DFT results

At the HSE06 level, the (010) surface of ScInAlN3 (space group C2/c) (9.3 Å film) shows a computed band-gap energy of 0.69 eV.
According to WC, TaW3Mo2 intermetallic (space group P4/mmm, no. 123) has a computed band-gap energy of 0.00 eV.
At the LDA (VWN) level, an isolated sheet of manganese ditelluride (MnTe2) (space group P-3m1, no. 164) (1 monolayer) shows a computed band-gap energy of 0.00 eV.
According to HISS, the (101) surface plane of Tl2SeI4 (space group I4/mmm, no. 139) (17.6 Å slab) has a computed band-gap energy of 2.49 eV.